Calculations on NiCu4 in R-3m with PBEsol yield an average DOS within approximately ±0.2 eV of the Fermi level of 0.473 states/eV per atom.